SrCd2Ga2 (I4/mmm) by r2SCAN → electric field gradient Vzz at Sr 2.70 ×10²¹ V/m², Sr-site field-gradient asymmetry parameter 0.00, abs(CQ) for Sr 19.9 MHz, highest Sr NQR frequency 3.31 MHz, electric field gradient Vzz at Cd -3.29 ×10²¹ V/m², Cd-site field-gradient asymmetry parameter 0.00
La₂PdO₄ (P4/ncc, #130) by r2SCAN → mh (∥ ab) 23 m₀, hole effective mass along [001] 0.46 m₀